Simulation summary

Compound	Case	Functional	Work function Φ at 0.5 nm⁻² [eV]	Adsorbate Bader charge, averaged over the adlayer, at 0.5 adsorbates/nm² [e]	Work function Φ at 1.1 nm⁻² [eV]	Adsorbate Bader charge, averaged over the adlayer, at 1.1 adsorbates/nm² [e]	Work function Φ at 1.6 nm⁻² [eV]	Adsorbate Bader charge, averaged over the adlayer, at 1.6 adsorbates/nm² [e]
adlayer of iPr-amd on Al/Cu-terminated θ-CuAl2(101)	1.88 nm² cell, iPr-amd: N,N'-diisopropylacetamidinate	rev-vdW-DF2	3.85	-0.95	3.39	-0.98	2.98	-1.00